formula  symmetry  system  method  remark  surface energy [J/m2]
o-Ni<sub>4</sub>B<sub>3</sub> (302) surface  -  no spin  DFT-PBEsol  -  2.65
orthorhombic RhAs (rhodium arsenide)  No. 62  (001) face  DFT (r2SCAN)  -  0.87
K7AsTeS  P63mc  (10-10) surface  r²SCAN+rVV10  -  0.24
orthorhombic Ta<sub>2</sub>FeCoSiSb (031) surface  No. 31  no spin  r²SCAN+rVV10  may be polar  2.69
monoclinic intermetallic Pt<sub>4</sub>CuAl (001) surface  No. 10  -  DFT (r2SCAN)  -  1.05
trigonal NaTi<sub>2</sub>O<sub>3</sub> (sodium titanium oxide)  No. 164  (01-12) face  DFT (r2SCAN)  -  0.89
monoclinic Ba<sub>16</sub>TiOsW<sub>6</sub>O<sub>40</sub> (001) surface  No. 8  -  DFT (r2SCAN)  -  0.48
orthorhombic TlHfO(AsO<sub>4</sub>)  No. 33  (011) face  DFT (r2SCAN)  may be polar  0.94
pyrite-type PtO<sub>2</sub> (111) surface  -  -  DFT (r2SCAN)  -  1.65
Ca2Ge3O8  C2/m  (110) surface  DFT (r2SCAN)  -  0.98
monoclinic Li<sub>4</sub>Hg<sub>2</sub>Al<sub>2</sub>SiS<sub>9</sub> (100) surface  No. 5  -  DFT (r2SCAN)  -  0.47
cubic Y<sub>3</sub>BiS<sub>6</sub> (yttrium bismuth sulfide)  No. 206  (332) face  DFT (r2SCAN)  -  0.59
rhombohedral MgNi<sub>21</sub>In<sub>6</sub>N<sub>7</sub> (magnesium nickel indium nitride)  No. 148  (02-21) face, no spin  DFT (r2SCAN)  -  1.62
tetragonal Hf<sub>4</sub>MoGe<sub>3</sub> (hafnium molybdenum germanide)  No. 140  (310) face  DFT (r2SCAN)  -  2.10
cubic intermetallic TiCo<sub>6</sub>Al (100) surface  No. 225  -  DFT (r2SCAN)  -  2.33
tetragonal intermetallic ZrRuIr<sub>2</sub> (101) surface  No. 123  -  DFT (r2SCAN)  -  2.66
LaOs2B2  Fddd  (110) surface  r²SCAN+rVV10  -  2.13
tetragonal Cs<sub>2</sub>(SH)(SeH)  No. 84  (111) face  r²SCAN+rVV10  -  0.29
orthorhombic NaLi<sub>3</sub>TiTeSe<sub>3</sub> (100) surface  No. 62  -  r²SCAN+rVV10  -  0.32
tetragonal Hf<sub>5</sub>BN<sub>4</sub> (110) surface  No. 87  -  DFT (r2SCAN)  -  2.14
LiScTi2O6  R3  (10-14) surface  DFT (r2SCAN)  -  1.10
NaBiS2  Fd-3m  (210) surface  DFT (r2SCAN)  -  0.37
monoclinic La<sub>2</sub>Te<sub>3</sub>O<sub>12</sub> (11-1) surface  No. 15  -  DFT (r2SCAN)  -  0.61
hexagonal Ta<sub>2</sub>N (11-22) surface  No. 162  -  DFT (r2SCAN)  -  2.98
orthorhombic intermetallic Sr<sub>2</sub>Ag<sub>5</sub>Zn<sub>5</sub> (011) surface  No. 47  -  DFT (r2SCAN)  -  0.80
ScNi2B2C  I4/mmm  (112) surface, no spin  DFT (r2SCAN)  -  1.80
PrScO3  Pnma  (100) surface  DFT (r2SCAN)  -  1.34
monoclinic Li<sub>7</sub>CuHf<sub>4</sub>O<sub>12</sub> (lithium copper hafnium oxide)  No. 3  (120) face  DFT (r2SCAN)  -  1.12
cubic TiO (titanium oxide)  No. 221  (100) face  DFT (r2SCAN)  -  1.40
orthorhombic TiGe<sub>2</sub>O<sub>6</sub> (010) surface  No. 58  -  DFT (r2SCAN)  -  1.10
orthorhombic Li<sub>3</sub>MgCd<sub>2</sub>Te<sub>3</sub>Br<sub>3</sub> (100) surface  No. 31  -  DFT (r2SCAN)  -  0.21
IrAs2  Fdd2  (010) surface  DFT (r2SCAN)  -  1.42